With PBE0@PBE, we obtain for CdZnW2O8 in P2 (+2.4% uniaxial strain along [100]) a theoretical band gap of 5.44 eV.

With DFT-PBEsol, we obtain for MgZnO2 in P-6m2 (-0.5% biaxial strain in the (10-10) plane) an ε(0) of 10.8.

Calculations on AlIr in P3m1, trigonal with DFT (LDA) yield an average DOS within approximately ±0.2 eV of the Fermi level of 0.521 states/eV per atom.

Calculations on Ga3In3N4As2 in P3m1, trigonal (+2.25% uniaxial strain along [0001]) with PBE+D3 yield an average DOS within approximately ±0.4 eV of the Fermi level of 0.184 states/eV per atom.